Calculated properties

Task: estimate the r²SCAN, from the optical spectrum result for Y₃SnSe₂ (space group C2/c, #15).
Answer: plasma energy of the free electrons 3.68 eV